[transition-state theory on rev-vdW-DF2//r2SCAN+rVV10] Ru (0001), bare, reaction HfCl4 → HfCl3* + Cl* at a full inhibitor layer of butanoic acid (bound by nPrCOOH → C4H7O2* + ½ H2; 6.3 per nm²), less one molecule per cell,, surface cell area 1.57 nm², p = 10 Pa (remark: not checked against measurements; from a constrained structure, not a true saddle; includes a rearrangement of the surface; the inhibitors move aside, over an unknown barrier; the top may be a constrained point on the way into the layer; with estimated vibrations): log10 of the net rate per site in s⁻¹, ignoring competing reactions (150 °C) = -9.5, log10 of the net rate per site in s⁻¹, ignoring competing reactions (250 °C) = -7.8, log10 of the net rate per site in s⁻¹, ignoring competing reactions (350 °C) = -6.6
[r2SCAN+rVV10] SiO2(0001) (α-quartz, 9.7 geminal SiOH/nm²), etch step (*O)SiF3 + H2(g) → *OH + SiHF3(g) (H2 breaking the last Si-O back bond; once the site has reacted with 1 HF), periodic slab with a lateral area of 1.44 nm²: change in the cell's outward dipole (after the step, with any gaseous product gone, from the surface before the step) = 0.04 e Å
[ωB97M-V/SMD//B3LYP-D4] H3O⁺-assisted hydrolysis of AlCl2(H2O)–AsH2 (a cluster mimicking AlAs) at the Al–As bond in water, 3 additional explicit water molecules, 1 M etchant, hydrolysis (remark: this method missed its lab check; the metal has fewer neighbors than in many solids, so may react far more easily than its film; the metal may hold too few waters; ωB97M-V's barriers on metals are below measured ones): Gibbs energy barrier at 25 °C (largest rise from the reactants or any minimum reached first) = 45.3 kJ/mol, log10 of the Eyring rate per bond in s⁻¹ (25 °C, 1 mol/L of etchant) = 4.9
[rev-vdW-DF2] Al-terminated Al3Ti(110) with an adlayer of N(CH3)2, simulation cell of 1.4 nm² in the surface plane (remark: the surface itself rearranges; may be far too high, as forms that rebuild the surface were set aside): work function (7.1 per nm²) = 2.63 eV